First-principles data

| formula | method | E<sub>step</sub> − E<sub>terrace</sub> (adatom at the lower step edge) [eV] |
|---|---|---|
| isolated Ti adatom at the B-type step (triangular microfacet) on Co(0001) | r2SCAN+rVV10 | -0.503 |